Crystal	Case	Functional	Remark	Result
homogeneous gas reaction in which SiHCl(CH₂CH₃)₂ and Zn(C₂H₅)₂ swap ligands to yield SiH(CH₂CH₃)₃ and Zn(C₂H₅)Cl	-	ωB97M-V//ωB97X-D3(BJ)	not checked against measurements	enthalpy change of the reaction at 298 K -59.6 kJ mol⁻¹; reaction Gibbs free energy (T = 100 °C, p = 1 bar) -52.9 kJ mol⁻¹; reaction Gibbs free energy (T = 200 °C, p = 1 bar) -51.2 kJ mol⁻¹; reaction Gibbs free energy (T = 300 °C, p = 1 bar) -49.5 kJ mol⁻¹; reaction Gibbs free energy (T = 400 °C, p = 1 bar) -47.8 kJ mol⁻¹
the gas-phase reaction CH2CHNCCH2 → CH2CNH + C2H2	-	RPBE//PBE0-D3(BJ)	not checked against measurements	reaction enthalpy Δ_rH at T = 298 K 137.1 kJ mol⁻¹
homogeneous gas-phase protolytic reaction between HfI₄ and H₂O₂ producing Hf(OOH)I₃ and HI	-	PW6B95-D3(BJ)//ωB97X-D3(BJ)	the same calculation in ωB97M-V missed its lab check on transition metals' reaction enthalpies	enthalpy change of the reaction at 298 K -8.7 kJ mol⁻¹
gas-phase reaction between Ta(CH₃)₃Cl₂ and atomic Cl yielding Ta(CH₂)(CH₃)₂Cl₂ and HCl by abstraction	-	PBE0-D3(BJ)//ωB97X-D3(BJ)	the same calculation in ωB97M-V missed its lab check on transition metals' reaction enthalpies	enthalpy change of the reaction at 298 K -30.4 kJ mol⁻¹
the gas-phase insertion ScCp2Cl + SiF2 → Sc(SiClF2)Cp2	-	PBE0-D3(BJ)//ωB97X-D3(BJ)	the same calculation in ωB97M-V missed its lab check on transition metals' reaction enthalpies; the bond is only partly broken in the product	enthalpy change of the reaction at 298 K -106.4 kJ mol⁻¹
the gas-phase protolysis MoHCl4 + H2 → MoH2Cl3 + HCl	-	CCSD(T)//ωB97X-D3(BJ)	the same calculation in ωB97M-V missed its lab check on transition metals' reaction enthalpies	enthalpy change of the reaction at 298 K 31.2 kJ mol⁻¹
homogeneous gas reaction in which SiHI₂CH₂CH₃ and Zn(C₂H₅)₂ swap ligands to yield SiI₂(CH₂CH₃)₂ and ZnH(C₂H₅)	-	CCSD(T)//ωB97X-D3(BJ)	not checked against measurements	enthalpy change of the reaction at 298 K -35.8 kJ mol⁻¹
homogeneous gas reaction in which ReF₆ and SiH₂I₂ swap ligands to yield ReF₅I and SiH₂FI	-	CCSD(T)//ωB97X-D3(BJ)	not checked against measurements; strong spin-orbit coupling is left out	enthalpy change of the reaction at 298 K -59.0 kJ mol⁻¹
homogeneous gas-phase protolytic reaction between GeCl(OH)₃ and H₂O producing Ge(OH)₄ and HCl	-	CCSD(T)//ωB97X-D3(BJ)	-	enthalpy change of the reaction at 298 K 20.5 kJ mol⁻¹
the gas-phase ligand exchange Ta(CH3)2Cl3 + Al(CH3)3 → Ta(CH3)3Cl2 + Al(CH3)2Cl	-	r²SCAN-D4//ωB97X-D3(BJ)	not checked against measurements	enthalpy change of the reaction at 298 K -17.7 kJ mol⁻¹
homogeneous gas-phase protolytic reaction between Mo(OH)₂Cl₂ and H₂O producing Mo(OH)₃Cl and HCl	-	CCSD(T)//ωB97X-D3(BJ)	the same calculation in ωB97M-V missed its lab check on transition metals' reaction enthalpies	enthalpy change of the reaction at 298 K 27.7 kJ mol⁻¹
insertion channel of the gas-phase SiF₂ + BBr₃ reaction leading to BBr₂SiBrF₂	-	PW6B95-D3(BJ)//ωB97X-D3(BJ)	-	enthalpy change of the reaction at 298 K -146.2 kJ mol⁻¹
abstraction reaction YCl₃ + CH₃ → YCl₂ + CH₃Cl in the gas phase	-	ωB97M-V//ωB97X-D3(BJ)	this method missed its lab check on transition metals' reaction enthalpies	enthalpy change of the reaction at 298 K 161.8 kJ mol⁻¹; reaction Gibbs free energy (T = 100 °C, p = 1 bar) 158.5 kJ mol⁻¹; reaction Gibbs free energy (T = 200 °C, p = 1 bar) 157.6 kJ mol⁻¹; reaction Gibbs free energy (T = 300 °C, p = 1 bar) 156.9 kJ mol⁻¹; reaction Gibbs free energy (T = 400 °C, p = 1 bar) 156.3 kJ mol⁻¹
the gas-phase protolysis Ta(CH3)3Cl2 + HI → Ta(CH3)3ClI + HCl	-	PBE0-D3(BJ)//ωB97X-D3(BJ)	the same calculation in ωB97M-V missed its lab check on transition metals' reaction enthalpies	enthalpy change of the reaction at 298 K 20.2 kJ mol⁻¹
insertion channel of the gas-phase SiCl₂ + ReCl₅ reaction leading to Re(SiCl₃)Cl₄	-	CCSD(T)//ωB97X-D3(BJ)	the same calculation in ωB97M-V missed its lab check on transition metals' reaction enthalpies; strong spin-orbit coupling is left out; an atom bridges the metal and another atom in the product	enthalpy change of the reaction at 298 K -185.9 kJ mol⁻¹
gas-phase reaction HfCpCl3 + Si(OH)(OSiH3)3 → Hf(OH)Cl3 + Si(OSiH3)3(cyclo[CHCHCHCHCH])	second reactant: a molecular model of a lone silanol; surface modeled: silica	r²SCAN-D4//ωB97X-D3(BJ)	not checked against measurements	enthalpy change of the reaction at 298 K 104.3 kJ mol⁻¹
protonolysis reaction Al(CH₃)₂Cl + CH₃C(O)OH → Al(CH₃C(O)O)(CH₃)Cl + CH₄ in the gas phase	-	PBE0-D3(BJ)//ωB97X-D3(BJ)	-	enthalpy change of the reaction at 298 K -208.0 kJ mol⁻¹
homogeneous gas-phase protolytic reaction between Ti(CH₃O)Cl₃ and CH₃OH producing Ti(CH₃O)₂Cl₂ and HCl	-	CCSD(T)//ωB97X-D3(BJ)	the same calculation in ωB97M-V missed its lab check on transition metals' reaction enthalpies	enthalpy change of the reaction at 298 K -2.1 kJ mol⁻¹
homogeneous gas reaction in which PtH₃F₃ and AlH₃ swap ligands to yield PtH₄F₂ and AlH₂F	-	PBE0-D3(BJ)//ωB97X-D3(BJ)	not checked against measurements; a species has a lower, rearranged form; strong spin-orbit coupling is left out; a species is a high-lying triplet, not what would really form	enthalpy change of the reaction at 298 K -281.4 kJ mol⁻¹
gas-phase reaction between Al(C₂H₅)₃ and atomic Cl yielding Al(CH₃CH)(C₂H₅)₂ and HCl by abstraction	-	PBE0-D3(BJ)//ωB97X-D3(BJ)	-	enthalpy change of the reaction at 298 K -50.2 kJ mol⁻¹
homogeneous gas reaction in which WH₃Cl₃ and SiH₄ swap ligands to yield WH₄Cl₂ and SiH₃Cl	-	PW6B95-D3(BJ)//ωB97X-D3(BJ)	not checked against measurements	enthalpy change of the reaction at 298 K 24.7 kJ mol⁻¹
the gas-phase protolysis MoF6 + CH3CH2OH → Mo(CH3CH2O)F5 + HF	-	ωB97M-V//ωB97X-D3(BJ)	this method missed its lab check on transition metals' reaction enthalpies	enthalpy change of the reaction at 298 K -34.7 kJ mol⁻¹; reaction Gibbs free energy (T = 100 °C, p = 1 bar) -33.4 kJ mol⁻¹; reaction Gibbs free energy (T = 200 °C, p = 1 bar) -32.5 kJ mol⁻¹; reaction Gibbs free energy (T = 300 °C, p = 1 bar) -31.7 kJ mol⁻¹; reaction Gibbs free energy (T = 400 °C, p = 1 bar) -30.9 kJ mol⁻¹
gas-phase reaction Ru(C6H6) + Si(OH)(NH2)3 → RuH(OSi(NH2)3)(C6H6)	second reactant: a molecular model of a silanol on nitride; surface modeled: silicon nitride	PBE0-D3(BJ)//ωB97X-D3(BJ) (ωB97X-V for some structures)	not checked against measurements; the new group bends back onto the metal, which a surface may not allow	enthalpy change of the reaction at 298 K -217.7 kJ mol⁻¹
protonolysis reaction SnCl₄ + (CH₃)₃CNH₂ → Sn((CH₃)₃CNH)Cl₃ + HCl in the gas phase	-	PW6B95-D3(BJ)//ωB97X-D3(BJ)	-	enthalpy change of the reaction at 298 K 56.4 kJ mol⁻¹
protonolysis reaction RuCl₄ + HN(CH₃)₂ → Ru(N(CH₃)₂)Cl₃ + HCl in the gas phase	-	PBE0-D3(BJ)//ωB97X-D3(BJ)	the same calculation in ωB97M-V missed its lab check on transition metals' reaction enthalpies; a ground state's spin is unsure	enthalpy change of the reaction at 298 K -42.4 kJ mol⁻¹
Ti(CH₃CH(CH₃)O)4 + Si₂H₆ → TiH(CH₃CH(CH₃)O)3 + CH₃CH(CH₃)OSiH₂SiH₃ (gas phase)	-	PW6B95-D3(BJ)//ωB97X-D3(BJ)	not checked against measurements	enthalpy change of the reaction at 298 K 73.0 kJ mol⁻¹
gas-phase ligand exchange MoCp2Cl2 + BH3 → MoHCp2Cl + BH2Cl	-	ωB97M-V//ωB97X-D3(BJ)	not checked against measurements	enthalpy change of the reaction at 298 K -51.6 kJ mol⁻¹; reaction Gibbs free energy (T = 100 °C, p = 1 bar) -53.5 kJ mol⁻¹; reaction Gibbs free energy (T = 200 °C, p = 1 bar) -53.8 kJ mol⁻¹; reaction Gibbs free energy (T = 300 °C, p = 1 bar) -54.1 kJ mol⁻¹; reaction Gibbs free energy (T = 400 °C, p = 1 bar) -54.3 kJ mol⁻¹
homogeneous gas-phase protolytic reaction between Ta(NH₂)Br₄ and NH₃ producing Ta(NH₂)₂Br₃ and HBr	-	r²SCAN-D4//ωB97X-D3(BJ)	the same calculation in ωB97M-V missed its lab check on transition metals' reaction enthalpies	enthalpy change of the reaction at 298 K 44.8 kJ mol⁻¹
the gas-phase ligand exchange PtHCl(CO)2 + SiH4 → PtH2(CO)2 + SiH3Cl	-	PBE0-D3(BJ)//ωB97X-D3(BJ)	not checked against measurements	enthalpy change of the reaction at 298 K -43.1 kJ mol⁻¹
homogeneous gas reaction in which W(CH₃)₆ and Si₂H₆ swap ligands to yield WH(CH₃)₅ and CH₃SiH₂SiH₃	-	CCSD(T)//ωB97X-D3(BJ)	not checked against measurements	enthalpy change of the reaction at 298 K -38.1 kJ mol⁻¹
homogeneous gas reaction in which Co(CH₂CHCH₂)(CO)₃ and AlI₃ swap ligands to yield CoI(CO)₃ and Al(CH₂CHCH₂)I₂	-	CCSD(T)//ωB97X-D3(BJ)	not checked against measurements; a large T1 diagnostic	enthalpy change of the reaction at 298 K 101.9 kJ mol⁻¹
homogeneous gas-phase protolytic reaction between BBr(OCH₃)₂ and CH₃OH producing B(OCH₃)₃ and HBr	-	CCSD(T)//ωB97X-D3(BJ)	-	enthalpy change of the reaction at 298 K -53.4 kJ mol⁻¹